Relaxed structures from a DFT study of a Ga dangling bond (backed by three N) near the interface of Al2O3 on Al0.25Ga0.75N(0001)

They can include metastable forms and reference structures, such as a clean host or a free molecule. Learned potentials proposed many of the starting structures, and made any amorphous part.

A reaction's end (Al71FGa56H5N75O80), relaxed in r2SCAN:
288
Lattice="11.4785 0 0 -0.4415 11.47 0 -0.3357 -0.4538 23.5157" pbc="T T T"
N 3.494 0.888 0.019
N 5.579 3.179 0.042
N 8.722 2.399 0.149
N 2.531 4.002 0.125
N 10.948 4.797 0.115
N 7.843 5.497 0.068
N 0.802 10.092 0.062
N 0.356 1.685 0.198
N 4.711 6.292 0.209
N 6.921 8.595 0.186
N 6.536 0.166 0.319
N 1.734 7.083 0.279
N 10.039 7.846 0.325
N 3.949 9.329 0.26
N 9.115 10.923 0.331
Al 5.176 1.461 0.731
Ga 2.182 2.18 0.724
Ga 10.473 3.008 0.748
Ga 7.349 3.721 0.687
Ga 4.324 4.464 0.77
Ga 1.219 5.255 0.805
Ga 9.57 6.002 0.81
Ga 6.54 6.766 0.783
Al 3.485 7.574 0.848
Ga 2.566 10.626 0.761
Ga 10.957 11.341 0.807
Al 8.283 0.721 0.881
Ga 0.353 8.355 0.852
Ga 8.666 9.094 0.9
Al 5.666 9.839 0.864
N 5.166 1.396 2.676
N 2.147 2.171 2.701
N 10.509 2.972 2.703
N 7.393 3.729 2.688
N 4.31 4.492 2.729
N 6.517 6.803 2.739
N 3.391 7.563 2.735
N 2.546 10.673 2.723
N 8.234 0.686 2.76
N 1.234 5.306 2.758
N 9.607 6.018 2.765
N 0.388 8.311 2.793
N 8.719 9.096 2.817
N 5.655 9.897 2.751
N 10.943 11.375 2.751
Al 6.497 0.189 3.344
Al 3.438 0.936 3.338
Ga 5.633 3.197 3.322
Ga 2.542 3.978 3.344
Ga 3.863 9.368 3.348
Ga 0.359 1.703 3.355
Ga 8.729 2.479 3.355
Ga 10.944 4.748 3.378
Ga 7.826 5.504 3.357
Ga 4.746 6.286 3.352
Al 1.675 7.048 3.373
Ga 10.063 7.811 3.382
Ga 6.947 8.584 3.407
Ga 0.802 10.12 3.396
Ga 9.157 10.897 3.395
N 6.514 0.187 5.247
N 3.399 0.902 5.256
N 0.303 1.727 5.315
N 8.775 2.48 5.315
N 5.638 3.22 5.281
N 2.537 3.98 5.298
N 10.92 4.706 5.338
N 7.803 5.549 5.311
N 4.787 6.318 5.309
N 1.657 7.039 5.271
N 10.027 7.847 5.335
N 3.831 9.392 5.301
N 0.818 10.134 5.344
N 6.983 8.569 5.359
N 9.163 10.847 5.351
Ga 8.277 0.689 5.935
Ga 5.168 1.439 5.908
Ga 2.089 2.195 5.946
Ga 7.408 3.738 5.921
Ga 4.313 4.51 5.893
Ga 1.214 5.258 5.947
Ga 9.6 6.029 5.912
Al 6.522 6.811 5.904
Ga 3.421 7.584 5.912
Ga 0.342 8.332 5.932
Al 8.728 9.095 5.935
Ga 5.624 9.875 5.913
Al 2.543 10.64 5.925
Ga 11.381 -0.075 5.963
Al 10.494 2.961 5.953
N 4.262 4.501 7.835
N 6.523 6.817 7.788
N 8.748 9.113 7.837
N 2.557 10.618 7.826
N -0.068 -0.042 7.925
N 8.274 0.718 7.901
N 5.152 1.459 7.861
N 2.046 2.231 7.924
N 10.483 2.907 7.866
N 7.432 3.71 7.873
N 1.241 5.229 7.921
N 9.616 6.019 7.851
N 3.422 7.627 7.864
N 0.346 8.323 7.88
N 5.573 9.884 7.863
Ga 4.751 6.306 8.411
Ga 6.95 8.623 8.432
Ga 6.486 0.201 8.503
Ga 3.388 0.933 8.518
Al 8.733 2.464 8.492
Ga 5.627 3.25 8.457
Al 2.56 3.973 8.474
Ga 10.897 4.722 8.504
Ga 7.836 5.537 8.456
Ga 1.67 7.053 8.503
Ga 10.058 7.795 8.491
Al 3.841 9.382 8.461
Ga 0.798 10.102 8.533
Ga 9.187 10.904 8.511
Al 0.32 1.698 8.552
N 4.757 6.291 10.332
N 8.744 2.473 10.381
N 5.596 3.295 10.393
N 2.629 3.982 10.379
N 7.815 5.576 10.386
N 10.068 7.763 10.438
N 6.924 8.708 10.37
N 3.832 9.414 10.357
N 6.428 0.203 10.471
N 3.361 0.9 10.492
N 0.289 1.69 10.504
N 10.861 4.697 10.473
N 1.681 7.027 10.479
N 0.837 10.051 10.499
N 9.207 10.902 10.479
Ga 1.215 5.196 10.893
Ga 5.118 1.54 11.044
Ga 7.386 3.779 10.985
Al 4.345 4.576 10.98
Ga 6.497 6.868 10.954
Ga 3.478 7.599 10.969
Ga 8.75 9.086 10.953
Al 5.558 9.901 10.969
Ga 8.223 0.648 11.07
Ga 2.071 2.237 11.077
Al 10.429 2.935 11.075
Ga 0.338 8.261 11.143
Al 2.539 10.605 11.103
Ga -0.056 -0.171 11.194
Ga 9.537 6.011 11.161
F 7.684 1.687 12.606
O 4.582 4.789 12.742
O 1.142 4.976 12.722
O 6.589 7.376 12.719
O 5.263 9.926 12.733
O 7.259 3.955 12.828
O 3.842 7.518 12.779
O 9.11 8.901 12.816
O 7.643 10.884 12.775
O 4.76 2.072 12.853
O 10.361 2.979 12.88
O 2.547 10.763 12.896
O 1.871 2.417 13.003
O 9.056 6.139 12.996
O 0.247 7.871 13.046
H 8.275 10.134 12.974
H 6.726 10.589 12.993
O -0.267 10.718 13
Al 5.678 3.505 13.608
Al 8.152 7.604 13.566
Al 0.464 3.547 13.676
Al 5.288 8.295 13.706
Al 8.557 2.86 13.752
Al 3.937 6.071 13.799
Al 0.826 6.36 13.779
Al 4.085 10.77 13.885
Al 3.344 2.187 13.977
Al 10.612 9.149 13.989
Al 1.131 11.141 14.166
O -0.356 5.348 14.614
O 8.769 1.31 14.746
O 2.38 6.185 14.672
O 6.978 8.573 14.748
O 5.603 0.363 14.816
Al 9.345 5.684 14.777
O 3.181 0.65 14.943
O 4.186 3.54 14.86
O 5.095 6.783 14.9
O 4.218 9.309 14.88
O 6.774 2.883 14.986
O 9.627 7.594 14.999
O 0.488 0.786 15.09
O 9.047 3.948 15.052
O 0.756 9.631 15.119
O 9.489 10.18 15.118
Al 10.206 0.44 15.301
Al 7.105 1.057 15.419
O 0.856 3.342 15.409
O 7.528 5.854 15.494
Al 8.024 9.529 15.87
Al 6.513 7.229 16.002
Al 7.534 4.123 16.158
Al -0.124 4.726 16.339
Al 4.574 0.757 16.352
Al 2.338 6.347 16.444
O 7.274 10.979 16.443
Al 0.582 1.922 16.578
Al 4.356 3.863 16.596
Al 4.03 9.031 16.575
O 9.739 5.678 16.831
O 2.512 8.097 16.753
Al 0.994 9.119 16.783
O 10.385 1.211 16.86
O 0.728 6.122 16.916
Al 9.662 7.458 16.919
O 6.197 1.366 17.015
O 7.992 8.141 16.981
O 3.829 2.254 17.12
O 5.952 4.404 17.201
O 5.316 7.94 17.216
O 3.274 5.113 17.291
O 10.812 8.781 17.304
O 3.977 10.672 17.304
O -0.202 3.397 17.561
O 8.5 3.681 17.665
Al 7.174 0.301 17.939
O 1.548 1.331 18.022
Al 9.631 2.367 17.955
O 1.582 9.814 18.365
Al 9.083 5.23 18.557
O 8.496 1.11 18.666
Al 3.254 2.221 18.797
O 9.738 7.122 18.87
Al 5.079 7.578 18.941
Al 5.901 4.535 19.03
Al 10.281 9.199 18.986
Al 1.531 -0.088 19.121
O 5.91 10.724 19.102
O 2.109 3.593 19.211
Al 2.939 5.215 19.25
O 8.687 10.018 19.204
Al 4.099 10.574 19.226
O -0.62 10.913 19.203
Al 0.282 3.364 19.347
O 4.665 5.912 19.291
O 3.755 8.733 19.256
O 1.704 6.561 19.366
O 3.416 0.525 19.487
O 10.568 2.06 19.501
O 4.789 3.191 19.513
O 10.647 4.84 19.501
Al 1.959 8.365 19.527
Al 9.859 0.388 19.568
O 7.53 5.117 19.567
Al -0.17 6.571 19.691
Al 7.113 9.61 19.725
O 6.502 8.016 19.804
O 0.134 8.426 19.954
O 1.594 -0.345 21.03
O 6.71 1.991 21.215
O 0.551 3.531 21.226
O 3.051 5.036 21.176
O 3.996 10.525 21.202
O 9.293 0.522 21.294
O 2.057 8.587 21.348
O 3.409 2.207 21.433
Al 5.223 2.853 21.409
O 5.792 4.673 21.425
O 8.93 3.765 21.471
Al 7.587 5.043 21.511
O 10.823 6.288 21.459
O 7.236 9.674 21.497
Al 3.194 0.377 21.554
O 8.018 6.838 21.602
O 4.824 7.553 21.595
O 10.021 9.192 21.616
Al 0.478 9.514 21.628
Al 10.59 4.465 21.712
Al 8.33 2.033 21.765
Al 2.242 3.555 21.759
Al 6.625 7.991 21.753
Al 4.471 5.808 21.86
Al 3.676 8.919 21.912
Al 9.629 7.455 22.013
Al 8.748 10.392 22.029
H 0.015 1.208 22.691
H 6.227 -0.306 22.808
H 1.363 6.65 22.773

A reaction's end (Al71FGa56H5N75O80), relaxed in r2SCAN:
288
Lattice="11.4785 0 0 -0.4415 11.47 0 -0.3357 -0.4538 23.5157" pbc="T T T"
N 3.485 0.88 0.02
N 5.572 3.17 0.038
N 8.716 2.39 0.146
N 2.522 3.993 0.118
N 10.941 4.787 0.108
N 7.837 5.487 0.065
N 0.795 10.085 0.065
N 0.348 1.678 0.194
N 4.705 6.28 0.208
N 6.915 8.584 0.189
N 6.529 0.158 0.315
N 1.728 7.076 0.275
N 10.034 7.837 0.324
N 3.943 9.319 0.259
N 9.108 10.917 0.326
Al 5.168 1.453 0.726
Ga 2.173 2.174 0.719
Ga 10.466 3.002 0.745
Ga 7.343 3.713 0.683
Ga 4.314 4.456 0.764
Ga 1.211 5.249 0.797
Ga 9.564 5.994 0.804
Ga 6.534 6.755 0.78
Al 3.479 7.566 0.844
Ga 0.347 8.348 0.85
Ga 2.559 10.617 0.757
Ga 10.949 11.336 0.803
Al 8.276 0.714 0.877
Ga 8.662 9.088 0.896
Al 5.659 9.831 0.859
N 5.161 1.397 2.671
N 2.14 2.173 2.695
N 10.502 2.975 2.701
N 7.388 3.73 2.685
N 4.303 4.494 2.723
N 6.512 6.803 2.735
N 3.386 7.563 2.73
N 5.651 9.899 2.747
N 2.54 10.673 2.718
N 10.936 11.377 2.747
N 8.229 0.689 2.758
N 1.228 5.309 2.751
N 9.601 6.02 2.76
N 0.383 8.313 2.79
N 8.715 9.098 2.813
Al 6.492 0.191 3.339
Al 3.43 0.938 3.328
Ga 0.353 1.705 3.348
Ga 5.627 3.2 3.312
Ga 2.535 3.981 3.336
Ga 4.74 6.288 3.346
Ga 3.857 9.369 3.34
Ga 8.724 2.481 3.351
Ga 10.939 4.753 3.372
Ga 7.822 5.508 3.351
Al 1.671 7.051 3.368
Ga 10.058 7.814 3.377
Ga 6.943 8.585 3.399
Ga 0.796 10.122 3.391
Ga 9.151 10.899 3.39
N 6.512 0.197 5.244
N 3.391 0.912 5.245
N 0.299 1.737 5.308
N 8.773 2.493 5.317
N 5.632 3.232 5.27
N 2.531 3.991 5.289
N 10.917 4.723 5.333
N 7.801 5.563 5.305
N 4.783 6.331 5.303
N 1.653 7.054 5.265
N 10.023 7.86 5.328
N 3.826 9.403 5.291
N 0.812 10.145 5.338
N 9.157 10.858 5.347
N 6.981 8.579 5.351
Ga 8.275 0.7 5.93
Ga 5.158 1.451 5.888
Ga 2.084 2.207 5.936
Al 10.498 2.978 5.942
Ga 7.399 3.755 5.904
Ga 4.306 4.524 5.881
Ga 1.213 5.275 5.938
Ga 9.597 6.047 5.909
Al 6.518 6.824 5.899
Ga 3.417 7.597 5.908
Ga 0.337 8.345 5.931
Al 8.724 9.105 5.928
Ga 5.619 9.88 5.898
Al 2.539 10.649 5.917
Ga 11.376 -0.065 5.958
N 5.139 1.479 7.838
N 4.256 4.523 7.822
N 9.611 6.048 7.849
N 6.52 6.838 7.785
N 8.744 9.131 7.829
N 5.571 9.894 7.846
N 2.557 10.634 7.816
N -0.076 -0.027 7.918
N 8.274 0.743 7.914
N 2.041 2.25 7.912
N 10.494 2.938 7.856
N 7.42 3.739 7.857
N 1.246 5.259 7.909
N 3.423 7.65 7.86
N 0.34 8.346 7.878
Al 8.741 2.516 8.438
Ga 5.612 3.267 8.434
Ga 7.833 5.563 8.45
Ga 4.747 6.326 8.406
Ga 6.952 8.644 8.432
Ga 6.459 0.21 8.457
Ga 3.377 0.948 8.505
Al 0.32 1.708 8.549
Al 2.555 3.994 8.462
Ga 10.908 4.764 8.486
Ga 1.67 7.086 8.503
Ga 10.055 7.825 8.507
Al 3.842 9.403 8.462
Ga 0.797 10.126 8.539
Ga 9.194 10.905 8.51
N 8.763 2.562 10.34
N 4.759 6.31 10.328
N 6.42 0.23 10.43
N 5.582 3.31 10.37
N 2.628 4.007 10.364
N 7.816 5.595 10.389
N 6.928 8.731 10.366
N 3.852 9.449 10.359
N 3.354 0.921 10.473
N 0.286 1.704 10.489
N 10.882 4.765 10.452
N 1.689 7.076 10.475
N 10.059 7.814 10.452
N 0.836 10.092 10.486
N 9.172 10.94 10.502
Ga 8.217 0.774 10.793
Ga 7.368 3.807 10.933
Ga 1.238 5.248 10.887
Ga 6.497 6.897 10.945
Ga 5.096 1.556 11.031
Al 10.48 3.012 11.014
Al 4.338 4.597 10.97
Ga 3.489 7.635 10.969
Ga 8.729 9.13 11.018
Al 5.587 9.928 10.984
Ga 2.066 2.258 11.062
Al 2.544 10.629 11.107
Ga 9.544 6.057 11.161
Ga 0.341 8.311 11.17
Ga -0.077 -0.161 11.305
F 7.824 1.252 12.605
O 4.59 4.794 12.742
O 1.24 5.022 12.715
O 6.621 7.345 12.715
O 5.399 9.916 12.733
O 4.722 2.036 12.85
O 10.525 3.049 12.813
O 7.179 3.683 12.768
O 3.882 7.541 12.772
O 9.075 8.976 12.835
O 2.669 10.788 12.899
H 9.275 0.561 12.999
H 10.406 1.729 13.011
O 1.889 2.433 12.979
O 9.03 6.123 12.991
O 0.218 7.805 13.038
O -0.001 10.447 12.966
O 10.23 0.678 13.129
Al 5.57 3.469 13.613
Al 8.181 7.642 13.556
Al 0.563 3.612 13.668
Al 5.366 8.295 13.696
Al 3.953 6.1 13.79
Al 0.846 6.359 13.8
Al 4.216 10.72 13.832
Al 8.259 2.781 13.905
Al 3.305 2.121 13.996
Al 10.618 9.119 13.98
Al 1.223 11.033 14.213
O -0.337 5.284 14.58
O 2.408 6.198 14.679
O 5.543 0.379 14.845
Al 9.348 5.647 14.757
O 7.005 8.542 14.76
O 8.611 1.281 14.872
O 4.138 3.502 14.86
O 5.121 6.769 14.899
O 4.277 9.292 14.871
O 3.133 0.645 15.015
O 6.697 2.885 15.009
O 8.991 3.915 15
O 9.649 7.562 14.982
Al 10.242 0.454 15.124
O 0.564 0.716 15.067
O 9.507 10.177 15.131
O 0.823 9.547 15.166
O 0.915 3.321 15.398
Al 7.017 0.968 15.539
O 7.531 5.828 15.532
Al 8.045 9.523 15.873
Al 6.536 7.221 16.01
Al 7.507 4.124 16.19
Al -0.085 4.703 16.33
Al 4.49 0.723 16.373
Al 2.365 6.339 16.448
Al 0.617 1.869 16.532
O 7.172 10.889 16.484
Al 4.332 3.836 16.597
Al 4.061 9.01 16.561
O 10.392 1.241 16.719
O 9.766 5.633 16.797
O 2.56 8.069 16.792
Al 1.019 9.061 16.821
O 0.737 6.136 16.864
Al 9.681 7.419 16.902
O 8.024 8.121 16.978
O 6.135 1.319 17.083
O 3.803 2.242 17.14
O 5.931 4.37 17.215
O 5.336 7.923 17.228
O 3.262 5.087 17.302
O 10.826 8.736 17.316
O 3.957 10.631 17.322
O -0.175 3.379 17.541
O 8.506 3.652 17.65
Al 9.649 2.326 17.883
Al 7.141 0.253 17.981
O 1.54 1.299 18.021
O 1.584 9.777 18.4
Al 9.093 5.195 18.547
O 8.514 1.061 18.602
Al 3.251 2.201 18.82
O 9.733 7.06 18.853
Al 5.074 7.553 18.947
Al 5.891 4.512 19.042
Al 10.279 9.179 18.976
Al 1.523 -0.113 19.121
O 5.892 10.685 19.147
O 2.105 3.568 19.227
O 8.682 9.983 19.216
Al 4.078 10.537 19.242
O -0.629 10.89 19.186
Al 0.278 3.325 19.329
Al 2.929 5.192 19.254
O 4.654 5.889 19.297
O 3.752 8.696 19.298
O 1.686 6.531 19.362
O 3.406 0.5 19.495
O 10.561 2.026 19.453
O 4.782 3.168 19.528
O 10.649 4.802 19.503
Al 1.95 8.331 19.546
Al 9.85 0.365 19.554
O 7.53 5.085 19.559
Al -0.184 6.54 19.694
Al 7.11 9.568 19.732
O 6.499 7.976 19.813
O 0.113 8.394 19.962
O 1.576 -0.364 21.032
O 6.702 1.967 21.212
O 0.535 3.484 21.223
O 3.04 5.021 21.179
O 3.975 10.506 21.214
O 9.28 0.508 21.279
O 3.398 2.187 21.433
Al 5.216 2.832 21.412
O 5.788 4.657 21.421
O 2.039 8.559 21.362
O 8.923 3.743 21.468
Al 7.584 5.025 21.502
O 10.81 6.262 21.458
O 7.232 9.648 21.502
Al 3.178 0.359 21.555
O 8.015 6.819 21.602
O 4.819 7.533 21.606
O 10.016 9.178 21.624
Al 0.464 9.497 21.633
Al 2.228 3.535 21.75
Al 10.584 4.438 21.701
Al 8.321 2.017 21.763
Al 6.619 7.967 21.761
Al 4.465 5.79 21.858
Al 3.665 8.896 21.91
Al 9.624 7.439 22.012
Al 8.741 10.378 22.023
H 0.008 1.204 22.688
H 6.219 -0.314 22.804
H 1.358 6.647 22.77

A reaction's end (Al71FGa56H5N75O80), relaxed in r2SCAN:
288
Lattice="11.4785 0 0 -0.4415 11.47 0 -0.3357 -0.4538 23.5157" pbc="T T T"
N 3.498 0.888 0.022
N 5.58 3.177 0.047
N 8.726 2.397 0.145
N 2.53 4 0.123
N 10.949 4.795 0.113
N 7.845 5.496 0.067
N 0.8 10.092 0.061
N 0.36 1.682 0.195
N 4.713 6.292 0.2
N 6.922 8.594 0.179
N 6.538 0.163 0.314
N 1.736 7.08 0.272
N 10.041 7.841 0.317
N 3.946 9.328 0.253
N 9.115 10.92 0.324
Al 5.18 1.459 0.727
Ga 2.186 2.179 0.718
Ga 10.476 3.005 0.74
Ga 7.352 3.718 0.679
Ga 4.325 4.465 0.761
Ga 1.221 5.253 0.798
Ga 9.571 5.999 0.802
Ga 6.541 6.763 0.771
Al 3.488 7.572 0.84
Ga 0.355 8.35 0.84
Ga 2.566 10.624 0.754
Ga 10.956 11.338 0.799
Al 8.286 0.719 0.873
Ga 8.668 9.09 0.89
Al 5.666 9.835 0.852
N 5.179 1.387 2.675
N 2.161 2.164 2.697
N 10.521 2.965 2.699
N 7.404 3.721 2.687
N 4.321 4.486 2.725
N 6.527 6.795 2.731
N 3.403 7.555 2.73
N 5.665 9.889 2.743
N 2.558 10.665 2.719
N 10.953 11.366 2.747
N 8.245 0.678 2.757
N 1.245 5.3 2.753
N 9.617 6.009 2.758
N 0.399 8.301 2.784
N 8.729 9.086 2.812
Al 6.509 0.178 3.336
Al 3.451 0.927 3.331
Ga 0.374 1.694 3.342
Ga 8.742 2.47 3.345
Ga 5.644 3.188 3.313
Ga 2.554 3.971 3.335
Ga 7.837 5.498 3.346
Ga 4.758 6.278 3.345
Ga 3.875 9.359 3.34
Ga 10.956 4.743 3.368
Al 1.688 7.04 3.366
Ga 10.076 7.8 3.369
Ga 6.955 8.574 3.396
Ga 0.816 10.108 3.385
Ga 9.169 10.886 3.384
N 6.534 0.167 5.243
N 3.421 0.887 5.253
N 0.331 1.714 5.303
N 8.798 2.466 5.313
N 5.656 3.201 5.277
N 2.557 3.968 5.292
N 10.942 4.7 5.33
N 7.824 5.537 5.303
N 4.807 6.304 5.306
N 1.677 7.028 5.266
N 10.049 7.827 5.323
N 3.854 9.378 5.296
N 0.843 10.116 5.335
N 9.185 10.829 5.345
N 6.997 8.552 5.351
Ga -0.067 -0.09 5.94
Ga 8.297 0.671 5.917
Ga 5.19 1.418 5.902
Ga 2.117 2.183 5.937
Al 10.526 2.952 5.928
Ga 7.426 3.727 5.901
Ga 4.333 4.496 5.883
Ga 1.238 5.247 5.94
Ga 9.619 6.015 5.91
Al 6.543 6.795 5.901
Ga 3.441 7.571 5.906
Ga 0.36 8.317 5.925
Al 8.746 9.068 5.911
Ga 5.644 9.856 5.913
Al 2.567 10.622 5.919
N 10.531 2.9 7.838
N 4.295 4.478 7.828
N 6.553 6.792 7.79
N 8.768 9.068 7.806
N 2.592 10.596 7.823
N -0.024 -0.062 7.903
N 8.306 0.693 7.897
N 5.185 1.424 7.864
N 2.087 2.216 7.92
N 7.457 3.69 7.854
N 1.277 5.216 7.918
N 9.637 5.997 7.857
N 3.45 7.611 7.858
N 0.366 8.304 7.878
N 5.601 9.862 7.874
Al 8.783 2.46 8.418
Ga 5.654 3.219 8.436
Ga 4.775 6.287 8.403
Ga 6.98 8.596 8.436
Ga 9.235 10.845 8.438
Ga 6.515 0.17 8.506
Ga 3.416 0.907 8.52
Al 0.358 1.683 8.523
Al 2.596 3.959 8.476
Ga 10.937 4.715 8.497
Ga 7.859 5.508 8.463
Ga 1.699 7.043 8.502
Ga 10.08 7.775 8.498
Al 3.867 9.358 8.477
Ga 0.839 10.078 8.524
N 8.831 2.477 10.304
N 4.785 6.264 10.316
N 5.64 3.241 10.374
N 2.681 3.972 10.387
N 7.835 5.506 10.417
N 10.083 7.746 10.448
N 6.957 8.671 10.371
N 3.86 9.389 10.372
N 9.264 10.834 10.385
N 6.518 0.183 10.536
N 3.398 0.873 10.497
N 0.332 1.676 10.472
N 10.911 4.698 10.469
N 1.706 7.025 10.471
N 0.886 10.027 10.499
Ga 8.371 0.681 10.81
Ga 7.44 3.687 10.928
Ga 1.268 5.2 10.897
Al 10.509 2.941 11.047
Al 4.421 4.547 10.971
Ga 6.516 6.829 10.957
Ga 3.507 7.559 11.004
Ga 8.764 9.074 10.986
Al 5.603 9.853 11.007
Ga -0.002 -0.192 11.116
Ga 5.14 1.508 11.072
Ga 2.112 2.228 11.076
Ga 0.357 8.245 11.15
Al 2.576 10.587 11.149
Ga 9.561 5.998 11.175
O 9.013 0.828 12.642
O 7.401 3.198 12.735
O 4.84 4.736 12.705
O 1.22 5.041 12.731
O 6.577 7.295 12.718
O 5.215 9.751 12.709
H 9.84 0.324 12.819
O 3.818 7.311 12.805
O 9.028 8.982 12.821
O 4.704 2.045 12.875
O 10.48 3.044 12.861
O 1.864 2.462 12.976
O 9.012 6.134 12.989
O -0.334 10.807 12.969
O 2.556 10.81 12.956
O 0.231 7.918 13.057
H 8.202 0.281 13.262
Al 5.741 3.371 13.573
Al 8.123 7.644 13.554
Al 0.538 3.621 13.688
Al 5.248 8.151 13.708
F 7.3 -0.117 13.818
Al 8.873 2.737 13.758
Al 0.848 6.415 13.797
Al 4.136 10.617 13.84
Al 3.949 5.838 13.877
Al 3.283 2.23 14.028
Al 10.529 9.209 13.977
Al 1.487 -0.196 14.225
O -0.355 5.37 14.593
O 2.365 6.18 14.721
O 4.021 3.738 14.802
Al 9.325 5.704 14.778
O 6.913 8.499 14.752
O 5.256 0.396 14.882
O 5.078 6.671 14.931
O 4.203 9.209 14.884
O 8.719 1.444 15.018
O 8.996 3.966 14.979
O 9.597 7.621 14.977
O 0.27 0.866 15.066
O 2.845 0.856 15.092
O 6.556 2.894 15.08
O 0.678 9.735 15.134
O 9.39 10.203 15.129
Al 6.927 0.96 15.364
O 0.87 3.373 15.421
Al 10.083 0.422 15.512
O 7.516 5.83 15.489
Al 7.916 9.509 15.843
Al 6.475 7.174 16.016
Al 7.48 4.095 16.123
Al -0.133 4.738 16.335
Al 4.381 0.776 16.403
Al 2.299 6.371 16.477
O 7.171 10.945 16.454
Al 0.565 1.924 16.583
Al 4.329 3.932 16.566
Al 3.987 9.02 16.587
O 9.724 5.691 16.789
O 2.443 8.128 16.757
Al 0.952 9.178 16.786
Al 9.627 7.478 16.911
O 6.069 1.311 17.012
O 0.696 6.12 16.959
O 7.95 8.128 16.974
O 10.413 1.103 17.063
O 3.78 2.346 17.125
O 5.919 4.455 17.213
O 5.269 7.92 17.22
O 3.258 5.163 17.328
O 10.774 8.807 17.301
O 3.872 10.655 17.314
O -0.253 3.381 17.533
O 8.473 3.693 17.625
Al 7.099 0.317 17.934
O 1.529 1.351 18.041
Al 9.576 2.373 17.971
O 1.537 9.838 18.386
Al 9.06 5.239 18.527
O 8.418 1.13 18.676
Al 3.245 2.26 18.813
O 9.709 7.113 18.845
Al 5.882 4.548 19.031
Al 5.053 7.582 18.95
Al 10.261 9.221 18.988
Al 1.506 -0.064 19.146
O 5.864 10.714 19.098
O 2.081 3.613 19.218
O 8.661 10.032 19.181
Al 4.058 10.575 19.224
Al 0.252 3.362 19.335
Al 2.916 5.234 19.256
O 4.649 5.92 19.336
O 3.722 8.731 19.262
O -0.64 10.923 19.263
O 1.685 6.571 19.375
Al 9.819 0.402 19.539
O 3.402 0.549 19.489
O 10.501 2.095 19.529
O 4.779 3.2 19.529
O 10.63 4.842 19.469
Al 1.925 8.373 19.523
O 7.52 5.111 19.562
Al -0.192 6.567 19.665
Al 7.088 9.621 19.71
O 6.486 8.021 19.798
O 0.102 8.421 19.945
O 1.587 -0.329 21.048
O 6.7 1.991 21.225
O 0.534 3.529 21.223
O 3.03 5.045 21.185
O 3.974 10.529 21.198
O 9.272 0.52 21.282
O 2.032 8.596 21.346
O 3.399 2.216 21.44
Al 5.217 2.858 21.409
O 5.788 4.675 21.434
O 10.804 6.279 21.441
O 8.92 3.769 21.474
Al 7.581 5.044 21.5
O 7.225 9.679 21.486
Al 3.189 0.388 21.556
O 8.007 6.84 21.596
O 4.814 7.563 21.596
O 10.009 9.192 21.614
Al 0.46 9.526 21.625
Al 10.579 4.462 21.71
Al 6.617 7.996 21.741
Al 8.326 2.033 21.754
Al 2.226 3.561 21.753
Al 4.464 5.814 21.841
Al 3.656 8.921 21.902
Al 9.621 7.452 22.002
Al 8.737 10.395 22.017
H 0.02 1.204 22.688
H 6.23 -0.306 22.803
H 1.368 6.646 22.766
